DFT results

one Cl atom replacing one O atom in amorphous In-Zn oxide (In:Zn atomic ratio 2:1)
functional: HSE06 hybrid DFT
remark: a learned potential made the glass; not checked against measurements; only 4 of 8 sites gave a value; a lower hop is often missed; one hop doesn't show how mobile it is; the sites that gave a value needn't be typical
standard deviation over sites of the lowest single-hop barrier (charge +1, Cl moves to another place): 0.97 eV

O_i in amorphous InGaZnO4 with a low mass density of 4.75 g/cm³
functional: DD-PBE0
remark: a learned potential made the glass; not checked against measurements; it may sooner change its charge at most sites; a lower hop is often missed
standard deviation over sites of the lowest single-hop barrier (charge 0, the O-O bond passes to another pair of O): 0.17 eV

O-vacancy defect in an a-In-Sn-O film composition of In:Sn = 1:1 (atomic)
functional: DD-PBE0
remark: a learned potential made the glass; not checked against measurements
standard deviation over sites of the lowest single-hop barrier (charge +2, the vacancy moves): 0.26 eV

a-In-Ga-O (In:Ga = 1:2) containing an O_i defect
functional: HSE06 hybrid DFT
remark: a learned potential made the glass; not checked against measurements; it may sooner change its charge at some sites; a lower hop is often missed
standard deviation over sites of the lowest single-hop barrier (charge -2, the spare oxide ion moves on): 0.31 eV

a-In-Sn-O (In:Sn = 9:1) containing an H_i defect
functional: HSE06 hybrid DFT
remark: a learned potential made the glass; not checked against measurements
standard deviation over sites of the lowest single-hop barrier (charge +1, the proton moves to another O): 0.23 eV

interstitial F in amorphous In2O3
functional: HSE06 (relaxed in HSE06)
remark: a learned potential made the glass; not checked against measurements; a lower hop is often missed; one hop doesn't show how mobile it is
standard deviation over sites of the lowest single-hop barrier (charge -1, F moves to another place): 0.38 eV

H interstitial defect in amorphous SnO2
functional: HISS
remark: a learned potential made the glass; not checked against measurements; only 6 of 18 sites gave a value; in r2SCAN it would probably ionise first at some sites
standard deviation over sites of the lowest single-hop barrier (charge -1, H moves among the metals): 0.76 eV

an O vacancy holding one H in amorphous In-Ga-Mg oxide (In:Ga:Mg = 1:1:1)
functional: HSE06 (relaxed in HSE06)
remark: a learned potential made the glass; not checked against measurements
standard deviation over sites of the lowest single-hop barrier (charge +1, from H on metal to a hydroxyl): 0.29 eV
standard deviation over sites of the lowest single-hop barrier (charge +1, H moves among the metals): 0.64 eV

H at an O vacancy site in amorphous In Sb oxide with In and Sb in the atomic ratio 5:1
functional: HSE06 hybrid DFT
remark: a learned potential made the glass; not checked against measurements; in r2SCAN it would probably ionise first at some sites
standard deviation over sites of the lowest single-hop barrier (charge +1, from H on metal to a hydroxyl): 0.57 eV
standard deviation over sites of the lowest single-hop barrier (charge +1, H moves among the metals): 0.64 eV

a-In-Zn-O (In:Zn = 1:5) containing an F_i defect
functional: DD-PBE0
remark: a learned potential made the glass; not checked against measurements; a lower hop is often missed; one hop doesn't show how mobile it is
standard deviation over sites of the lowest single-hop barrier (charge -1, F moves to another place): 0.43 eV

a-Ga-Zn-O (Ga:Zn = 1:5) containing an F_i defect
functional: r2SCAN meta-GGA
remark: a learned potential made the glass; not checked against measurements; a lower hop is often missed; one hop doesn't show how mobile it is
standard deviation over sites of the lowest single-hop barrier (charge -1, F moves to another place): 0.29 eV

a-In-Ge-O (In:Ge = 5:1) containing an H_i defect
functional: DD-PBE0
remark: a learned potential made the glass; not checked against measurements; in r2SCAN it would probably ionise first at some sites
standard deviation over sites of the lowest single-hop barrier (charge -1, H moves among the metals): 0.31 eV